Computed values

- tetragonal ZnPb$_{3}$O$_{4}$ (P4mm), uniaxially strained by -0.5% along [100]: r2SCAN+rVV10 average volume per atom 18 A^3/atom